Simulation summary

Formula & Space group & Method & Result \\
\hline
Zn₄Ga₄Al & I4/mmm & DFT (r2SCAN) & unscreened plasma energy of free electrons 10.77 eV; least unscreened plasma energy over polarisations 10.64 eV; lowest plasmon 13.67 eV; plasmonic quality −ε1/ε2 at 633 nm 1.5; sunlight absorbed by an opaque piece 10 %; daylight through a 10 nm film 8 % \\
BaMg2Ag & Cmcm & DFT (r2SCAN) & unscreened plasma energy of free electrons 3.64 eV; least unscreened plasma energy over polarisations 2.51 eV; lowest plasmon 8.06 eV; plasmonic quality −ε1/ε2 at 633 nm 0.17; sunlight absorbed by an opaque piece 34 %; daylight through a 10 nm film 24 % \\
ZnGaSb₂ & I4̄2d & r2SCAN+rVV10 & unscreened plasma energy of free electrons 4.56 eV; least unscreened plasma energy over polarisations 4.45 eV; lowest plasmon 14.28 eV; sunlight absorbed by an opaque piece 54 %; daylight through a 10 nm film 68 %; width of hyperbolic range 0.00 eV \\
Ti₃RhAl₂N & Fd3̄m & DFT (r2SCAN) & unscreened plasma energy of free electrons 2.19 eV; lowest plasmon 18.50 eV; plasmonic quality −ε1/ε2 at 633 nm 0.21; sunlight absorbed by an opaque piece 43 %; daylight through a 10 nm film 31 %; mean interband ε2 from 800 to 2500 nm 43 \\
NbCo₄Ga & F4̄3m & DFT (r2SCAN) & unscreened plasma energy of free electrons 2.63 eV; lowest plasmon 16.88 eV; plasmonic quality −ε1/ε2 at 633 nm 0.16; sunlight absorbed by an opaque piece 37 %; daylight through a 10 nm film 20 %; mean interband ε2 from 800 to 2500 nm 62 \\
Ta₄NbMo & C2/m & DFT (r2SCAN) & unscreened plasma energy of free electrons 6.95 eV; least unscreened plasma energy over polarisations 5.54 eV; lowest plasmon 14.17 eV; plasmonic quality −ε1/ε2 at 633 nm 0.06; sunlight absorbed by an opaque piece 34 %; daylight through a 10 nm film 27 % \\
V2Mo & I4/mmm & DFT (r2SCAN) & unscreened plasma energy of free electrons 6.94 eV; least unscreened plasma energy over polarisations 6.27 eV; lowest plasmon 11.17 eV; plasmonic quality −ε1/ε2 at 633 nm 0.06; sunlight absorbed by an opaque piece 33 %; daylight through a 10 nm film 15 % \\
Mg₂Zn & P6₂22 & DFT (r2SCAN) & unscreened plasma energy of free electrons 5.36 eV; least unscreened plasma energy over polarisations 4.82 eV; lowest plasmon 11.56 eV; plasmonic quality −ε1/ε2 at 633 nm 1.9; sunlight absorbed by an opaque piece 14 %; daylight through a 10 nm film 20 % \\
BaRuInGa₂ & P4/mmm & DFT (r2SCAN) & unscreened plasma energy of free electrons 2.92 eV; least unscreened plasma energy over polarisations 2.39 eV; lowest plasmon 12.00 eV; interband onset 0.59 eV; sunlight absorbed by an opaque piece 57 %; daylight through a 10 nm film 26 % \\
CaPtAl₄ & Cmcm & DFT (r2SCAN) & unscreened plasma energy of free electrons 5.18 eV; least unscreened plasma energy over polarisations 3.61 eV; lowest plasmon 15.29 eV; plasmonic quality −ε1/ε2 at 633 nm 0.24; sunlight absorbed by an opaque piece 35 %; daylight through a 10 nm film 23 % \\
BaZn₃Al₄ & P4/mmm & DFT (r2SCAN) & unscreened plasma energy of free electrons 5.45 eV; least unscreened plasma energy over polarisations 3.09 eV; lowest plasmon 11.93 eV; plasmonic quality −ε1/ε2 at 633 nm 0.00; sunlight absorbed by an opaque piece 36 %; daylight through a 10 nm film 17 % \\
ZrNb2 & P63/mmc & DFT (r2SCAN) & unscreened plasma energy of free electrons 3.59 eV; least unscreened plasma energy over polarisations 3.39 eV; lowest plasmon 18.81 eV; plasmonic quality −ε1/ε2 at 633 nm 0.08; sunlight absorbed by an opaque piece 34 %; daylight through a 10 nm film 13 % \\
Pd₄Au₅ & Immm & DFT (r2SCAN) & unscreened plasma energy of free electrons 6.06 eV; least unscreened plasma energy over polarisations 5.99 eV; lowest plasmon 23.61 eV; plasmonic quality −ε1/ε2 at 633 nm 0.50; sunlight absorbed by an opaque piece 34 %; daylight through a 10 nm film 29 % \\
LaIn2 & Fd-3m & DFT (r2SCAN) & unscreened plasma energy of free electrons 3.10 eV; lowest plasmon 11.61 eV; plasmonic quality −ε1/ε2 at 633 nm 0.09; sunlight absorbed by an opaque piece 39 %; daylight through a 10 nm film 21 %; mean interband ε2 from 800 to 2500 nm 47 \\
HfPtAl & P6̄2m & DFT (r2SCAN) & unscreened plasma energy of free electrons 3.48 eV; least unscreened plasma energy over polarisations 2.57 eV; lowest plasmon 17.81 eV; sunlight absorbed by an opaque piece 44 %; daylight through a 10 nm film 22 %; width of hyperbolic range 0.00 eV \\
Sr2Zn4Ga & P21/m & DFT (r2SCAN) & unscreened plasma energy of free electrons 3.44 eV; least unscreened plasma energy over polarisations 3.38 eV; lowest plasmon 11.27 eV; plasmonic quality −ε1/ε2 at 633 nm 0.33; sunlight absorbed by an opaque piece 35 %; daylight through a 10 nm film 26 % \\